DFT results

CsBaHgSb (F-43m) was studied in vdW-DF3-opt2, where its softest optical mode frequency at q = 0 (negative if unstable) equals 42.32 cm^-1.
Within DFT (r2SCAN), AlGaB2N4 (Pm) is found to have a volume per atom of 8 A^3/atom.
Within hybrid DFT (HSE06), Zr4B2SnGe (P-6m2) (on the lattice of Nb4B2SnGe) is found to have an electronic density of states near the Fermi level (within about 0.2 eV) of 0.255 states/eV per atom.
Within DFT-PBEsol, Ba3SrTa2O9 (P-3m1) (-2% biaxial strain in the (0001) plane) is found to have a softest optical mode frequency at q = 0 (negative if unstable) of -101.2 cm^-1, an average high-frequency dielectric constant of 4.419, an isotropically averaged refractive index n(λ → ∞) of 2.102 and a n_e − n_o of -0.080.
HfMoSn2S8 (C2/m) (at 1 GPa) was studied in PET-OMat-S (machine-learned potential), where its volume per atom equals 23 A^3/atom.
Within GAM, Ga2In2BAs5 (I-4m2) (uniaxially strained by +3% along [110]) is found to have a softest optical mode frequency at q = 0 (negative if unstable) of 45.08 cm^-1.
BaSbO2Cl (Cmcm) was studied in DFT (r2SCAN), where its average high-frequency dielectric constant equals 3.764 and its isotropically averaged refractive index n(λ → ∞) equals 1.940.
Sc2AlGaN4 (C2/m) was studied in DFT (LDA), where its theoretical energy band gap equals 1.0 eV.